DFT results

chd adsorbed on Ir(111) precovered with 1.9 (Cp) per nm², 1.61 nm² cell, chd: 1,3-cyclohexadiene
functional: optB88-vdW//rev-vdW-DF2
remark: the same calculation in rev-vdW-DF2 missed its lab check on clean surfaces; the layer has a lower arrangement that the search missed; the clean surface's cell may differ in width
E_ads − E_ads(clean surface), positive if weaker: 0.32 eV